formula; space group; case; functional; cutoff frequency for 50% of the phonon heat transport [cm-1]; cutoff frequency for 90% of the phonon heat transport [cm-1]
Sr₂AgSbO₆; P2₁/c, #14; at a temperature of 600 K; r2SCAN meta-GGA; 59; 220
Mg₂SiO₄; Cmc2₁, #36; at a temperature of 600 K; r2SCAN meta-GGA; 135; 451